Calculated properties

Calculations on an adlayer of atomic H on Al-terminated γ-TiAl(110) (periodic surface cell of 1.37 square nanometres) with rev-vdW-DF2 yield a surface work function at 23.4 adsorbates/nm² of 5.63 eV and a mean atoms-in-molecules (Bader) net charge per adsorbate at 23.4 per square nanometre of -0.74 e. With RPBE on rescaled r²SCAN geometries, we obtain for a free-standing (10-10) nanofilm (thickness 0.94 nm) of Ru (ruthenium metal) in P63/mmc, hexagonal (atomic layers: 8, termination: Ru (both surfaces), as-cut outer layer spacing: 0.78 Å) (remark: this method missed its lab check on elements' work functions) a WF of 4.55 eV. With RPBE on rescaled r²SCAN geometries, we obtain for a free-standing wire, 0.82 nm across and running along [001], of TiSi (titanium monosilicide) in Pnma, orthorhombic (modeled as a periodic Ti9Si9 cell of 18 atoms) (remark: this method missed its lab check on elements' work functions) a WF of 4.03 eV. With r²SCAN+rVV10, we obtain for pseudomorphic Ir on Pd(110) (2 monolayers) (remark: the slab's magnetism may be an artefact) a workfunction of 5.25 eV, a minimum interatomic distance between the first monolayer and substrate Pd of 2.89 angstrom, a first-layer Bader charge per atom of -0.02 e, an absolute Hirshfeld spin moment per atom of the top layer of 0.31 Bohr magnetons and a top-layer d-band centroid relative to the Fermi energy of -2.32 eV. With rev-vdW-DF2, we obtain for HCOO/Mo(321) (periodic surface cell of 1.11 square nanometres) a surface work function at 10.8 adsorbates/nm² of 5.41 eV, a mean atoms-in-molecules (Bader) net charge per adsorbate at 10.8 per square nanometre of -0.80 e, a surface work function at 11.7 adsorbates/nm² of 5.96 eV and a mean atoms-in-molecules (Bader) net charge per adsorbate at 11.7 per square nanometre of -0.77 e. Calculations on H adlayer on the mixed N/Ti-terminated TiN(100) surface (periodic surface cell of 1.07 square nanometres) with rev-vdW-DF2 yield a surface work function at 9.3 adsorbates/nm² of 5.23 eV, a mean atoms-in-molecules (Bader) net charge per adsorbate at 9.3 per square nanometre of -0.11 e, a surface work function at 11.2 adsorbates/nm² of 4.92 eV and a mean atoms-in-molecules (Bader) net charge per adsorbate at 11.2 per square nanometre of -0.03 e. Calculations on pseudomorphic Al on Mo(110) (1 monolayer) with r²SCAN+rVV10 yield a workfunction of 4.55 eV, a minimum interatomic distance between the first monolayer and substrate Mo of 2.72 angstrom, a first-layer Bader charge per atom of 0.29 e and an absolute Hirshfeld spin moment per atom of the top layer of 0.00 Bohr magnetons. Calculations on OH/Ir(111) (periodic surface cell of 1.03 square nanometres) with rev-vdW-DF2 (remark: lies above a mixture of thinner and denser layers in rev-vdW-DF2) yield a surface work function at 5.8 adsorbates/nm² of 5.67 eV, a mean atoms-in-molecules (Bader) net charge per adsorbate at 5.8 per square nanometre of -0.40 e, a surface work function at 7.8 adsorbates/nm² of 5.58 eV, a mean atoms-in-molecules (Bader) net charge per adsorbate at 7.8 per square nanometre of -0.39 e, a surface work function at 11.6 adsorbates/nm² of 5.81 eV and a mean atoms-in-molecules (Bader) net charge per adsorbate at 11.6 per square nanometre of -0.37 e. With PBEsol on rescaled r²SCAN geometries, we obtain for a free-standing (110) nanofilm (thickness 0.91 nm) of MoSi2 (molybdenum disilicide) in I4/mmm, tetragonal (4 monolayers) (remark: this method missed its lab check on elements' work functions) a WF of 4.26 eV. Calculations on pseudomorphic Os on clean TiC(100) (2 ML film) with r²SCAN+rVV10 yield a workfunction of 5.15 eV, a minimum interatomic distance between the first monolayer and substrate C of 2.02 angstrom, a first-layer Bader charge per atom of 0.01 e, an absolute Hirshfeld spin moment per atom of the top layer of 0.93 Bohr magnetons and a top-layer d-band centroid relative to the Fermi energy of -1.49 eV. Calculations on a free-standing (0001) nanofilm (thickness 0.66 nm) of NbSi2 (niobium disilicide) in P6222, hexagonal (3 monolayers) with PBEsol on rescaled r²SCAN geometries (remark: this method missed its lab check on elements' work functions) yield a WF of 4.07 eV. With rev-vdW-DF2, we obtain for an adlayer of TiCp on Si-terminated C49-TiSi2(021) (axes a < c < b) (periodic surface cell of 1.36 square nanometres) (remark: at best metastable in rev-vdW-DF2) a surface work function at 4.4 adsorbates/nm² of 3.61 eV and a mean atoms-in-molecules (Bader) net charge per adsorbate at 4.4 per square nanometre of 0.55 e. Calculations on an acac overlayer on the mixed Al/Sc termination of Al3Sc(111) (2.03 nm² cell, acac: acetylacetonate) with rev-vdW-DF2 yield a surface work function at 3.9 adsorbates/nm² of 2.66 eV and a mean atoms-in-molecules (Bader) net charge per adsorbate at 3.9 per square nanometre of -1.47 e. With rev-vdW-DF2, we obtain for an adlayer of AlCl on Co(0001) (0.85 nm² cell) (remark: a forced packing, past saturation; the program warned about an electronic state) a surface work function at 11.8 adsorbates/nm² of 4.67 eV and a mean atoms-in-molecules (Bader) net charge per adsorbate at 11.8 per square nanometre of 0.87 e. With RPBE//r²SCAN+rVV10, we obtain for initially unpassivated copper (110) surface with nitrogen adsorbed to an areal density of 11.2 atoms/nm² (in-plane supercell area: 0.72 nm2) (remark: a rebuilt layer, which a real surface needn't reach; r2SCAN+rVV10 missed its lab check on level shifts) a surface work function of 4.53 eV and a ΔWF vs. unmodified surface of 0.24 eV. Calculations on CH3-covered Si-terminated IrSi(011) (cell axes b < a < c) (periodic surface cell of 1.57 square nanometres) with rev-vdW-DF2 yield a surface work function at 0.6 adsorbates/nm² of 4.87 eV, a mean atoms-in-molecules (Bader) net charge per adsorbate at 0.6 per square nanometre of -0.63 e, a surface work function at 2.5 adsorbates/nm² of 4.70 eV, a mean atoms-in-molecules (Bader) net charge per adsorbate at 2.5 per square nanometre of -0.64 e, a surface work function at 5.1 adsorbates/nm² of 4.48 eV and a mean atoms-in-molecules (Bader) net charge per adsorbate at 5.1 per square nanometre of -0.64 e.